Task: estimate the HSE06 on r2SCAN+rVV10 geometries result for boron-doped ZrO2 in the polar Pca2_1 phase, B on 6.25% of cation sites with compensating V_O on 1.56% of O sites (zero external stress, single Zr30B2O63 SQS cell, lowest-lying free (unconstrained) switching path found, 32-f.u. cell) (remark: the saddle is unconfirmed).
Answer: calculated electronic band gap (at the transition state) 5.55 eV

Q: What does transition-state theory on optB88-vdW//r2SCAN+rVV10 give for the reaction Si-H* + Ru(EtCp)2 → Si-Ru(EtCp)* + EtCpH (Ru(EtCp)2 = bis(ethylcyclopentadienyl)ruthenium) at a full inhibitor layer of (dimethylamino)trimethylsilane (bound by SiMe3(NMe2) + H* → SiC3H9* + C2H7N; 3.4 per nm²), less one molecule per cell, on Si(100)-2×1 fully covered by H–Si–Si–OH dimers with the same orientation along the row (1.18 nm² surface unit cell, gas-phase pressure of 10 Pa) (remark: not checked against measurements; with estimated vibrations)?
A: The activation energy for reaction out of the adsorbed state from the Arrhenius equation at 250 °C is 3.51 eV, the base-10 logarithm of the unimolecular rate constant from the adsorbed state in s⁻¹ at 250 °C is -22.7, the log10 of the backward rate constant (s⁻¹) at 250 °C is 3.1 and the log10 of the probability of reaction per gas-surface collision at 250 °C is -29.9.